DFT results

The neutral Va_Te defect (next to 1 Bi and 2 Sb) in a sheet of BiSbTe3 (20-atom cell, μi = μi(pure element)) was studied in LDA (remark: doubtful: it includes the strain energy of another functional's geometry), where its E_form equals 1.39 eV.
The neutral Va_Si defect in spinel cobalt orthosilicate (28-atom cell, μi = μi(pure element)) was studied in r²SCAN (remark: doubtful: it includes the strain energy of another functional's geometry), where its E_form equals 9.10 eV.
Within SevenNet-l3i5 (machine-learned potential), the neutral F_i defect in Hf2N4Zr (#6) (28-atom cell, μi = μi(pure element)) is found to have an E_form of -3.17 eV.
The neutral Va_Ru defect in NbO4Ru (#65) (24-atom cell, μi = μi(pure element)) was studied in r²SCAN, where its E_form equals 1.58 eV.
Within r²SCAN, the neutral Ag_Se defect in chalcopyrite silver indium selenide (32-atom cell, μi = μi(pure element)) (remark: doubtful) is found to have an E_form of 2.62 eV.
Within SevenNet-0 (machine-learned potential), a neutral Si interstitial in CoNiSi4 (P4/mmm) (under -1% of biaxial strain in the (001) plane, 24-atom cell, from the pure elements) is found to have an E_form of 3.76 eV.
A neutral Al-on-P antisite (site 3 of 3) in Ga5AlP3As3 (P1) (36-atom cell, from the pure elements) was studied in PBEsol, where its E_form equals 2.83 eV.
Within LDA, the neutral Va_La defect in H4LaSc (#166) (24-atom cell, μi = μi(pure element)) (remark: doubtful: it includes the strain energy of another functional's geometry) is found to have an E_form of 3.46 eV.
A neutral Hf vacancy in monoclinic HfO2 (P21/c) (24-atom cell, Hf-rich) was studied in PBE, where its E_form equals 16.10 eV.
Within LDA, the neutral Va_S defect (next to 1 Hf and 2 Pt) in HfPtS2Se2 (#6) (24-atom cell, μi = μi(pure element)) (remark: doubtful: it includes the strain energy of another functional's geometry) is found to have an E_form of 2.23 eV.
Within PET-OMat-S (machine-learned potential), the neutral Va_Mo defect in AsMoP3W (#8) (36-atom cell, μi = μi(pure element)) is found to have an E_form of 2.66 eV.
Within SevenNet-0 (machine-learned potential), the neutral H_i defect in rock-salt titanium nitride (supercell size: 32 atoms, chemical potential limit: Ti-rich) is found to have an E_form of 2.14 eV.
The neutral Te_Ge defect in rhombohedral germanium telluride (supercell size: 32 atoms, chemical potential limit: Ge-rich) was studied in PET-OMat-S (machine-learned potential), where its E_form equals 0.99 eV.
Within PBE, the neutral Ge_Si defect (site 2 of 2) in Ge7Si4Sn3 (#119) (28-atom cell, μi = μi(pure element)) (remark: doubtful) is found to have an E_form of -0.11 eV.
Within PBE, the neutral Va_V defect in AlB2-type vanadium diboride (#191) (supercell size: 24 atoms, chemical potential limit: B-rich) is found to have an E_form of 0.32 eV.
The neutral Va_Ag defect (next to 4 Ag, 4 Ni and 4 Sn) in Ag3CuNi2Sn2 (#38) (32-atom cell, μi = μi(pure element)) was studied in MACE-MPA-0 (machine-learned potential), where its E_form equals 0.21 eV.